{"formula": "InAlAsSb", "sg": "Pm", "xc": "DFT-LDA", "elastic Debye temperature [K]": 261.7}
{"formula": "ScGaO₃", "sg": "C2/m, No. 12", "xc": "DFT (PBE)", "elastic Debye temperature [K]": 552.1}
{"formula": "SnGe2SiO8", "sg": "Pmmm", "xc": "MACE-MPA-0+D3(BJ) (machine-learned potential)", "elastic Debye temperature [K]": 704.0}
{"formula": "Mg3CdZn4O8", "sg": "P3m1", "xc": "MACE-MPA-0 (machine-learned potential)", "elastic Debye temperature [K]": 398.7}
{"formula": "BaCaZr₂O₆", "sg": "Fm3̄m, No. 225", "xc": "MACE-MPA-0+D3(BJ) (machine-learned potential)", "elastic Debye temperature [K]": 557.0}
{"formula": "CdZn₄S₃Te₂", "sg": "R3m, No. 160", "xc": "DFT (PBE)", "elastic Debye temperature [K]": 249.1}
{"formula": "HfGeZrTiO₈", "sg": "I4̄, No. 82", "xc": "SevenNet-0+D3(BJ) (machine-learned potential)", "elastic Debye temperature [K]": 434.6}
{"formula": "L12 Pd3Pt", "sg": "Pm-3m", "xc": "DFT (PBE)", "elastic Debye temperature [K]": 260.2}
{"formula": "MgCd₄O₅", "sg": "Cm, No. 8", "xc": "SevenNet-0 (machine-learned potential)", "elastic Debye temperature [K]": 266.7}
{"formula": "Pb₃BaHF₇", "sg": "Amm2, No. 38", "xc": "SevenNet-0 (machine-learned potential)", "elastic Debye temperature [K]": 213.3}
{"formula": "Pb3S2Se", "sg": "Immm", "xc": "DFT (PBEsol)", "elastic Debye temperature [K]": 221.0}
{"formula": "L12 AlCu₃", "sg": "Pm3̄m, No. 221", "xc": "PET-OMat-S (machine-learned potential)", "elastic Debye temperature [K]": 364.3}